Computed values

Compound  Space group  Method  Result
TlLi2I2Br  P-4m2  r2SCAN+rVV10  principal component of the electric field gradient at the iodine site -8.41 ×10²¹ V/m²; η_Q(I) 0.51; absolute value of the nuclear quadrupole coupling constant of iodine 140 MHz; frequency of the uppermost I NQR line 40.1 MHz; principal component of the electric field gradient at the bromine site -2.76 ×10²¹ V/m²; η_Q(Br) 0.00
KAg2RhCl6  R-3  r2SCAN+rVV10 shifted to the HSE06 gap  photon energy at which the direct absorption coefficient reaches 1 μm⁻¹ 3.24 eV; computed absorption onset energy minus bandgap 0.09 eV; photon energy at which the direct absorption coefficient reaches 10 μm⁻¹ 3.47 eV; 589 nm absorption coefficient due to k-conserving transitions 0.00 per μm; ideal PCE at 0.5 μm absorber thickness (direct transitions only) 2.5 %
VTiTlCl6  C2/c  r2SCAN+U+rVV10  electron effective mass at 6° from [101] 7.9 m_0; electron effective mass in a direction tilted 31 degrees from the a axis 24 m_0
Bi2V3P6O24  P1  hybrid DFT (HSE06)  largest unsigned sphere-projected magnetic moment among vanadium sites 0.80 μ_B
AgScLa  P4/nmm  DFT (r2SCAN)  interband part of Im ε(ω) at a photon energy of 3 eV 9.1; interband part of Im ε(ω) at a photon energy of 5 eV 3.5
Cd5AgCl12  C2/m  r2SCAN+rVV10  m* of holes at 24° from the a-axis 20 m_0
ZrHf3N4  P6_3/mmc  DFT (r2SCAN)  avg. Bader vol. (Hf) 10.9 Å3; avg. Bader vol. (Zr) 12.9 Å3; avg. Bader vol. (N) 12.0 Å3
VTlCl3  P6_3/mmc  r2SCAN + SOC  magnetocrystalline anisotropy constant -0.083 MJ/m³; E_MCA -0.063 meV per magnetic atom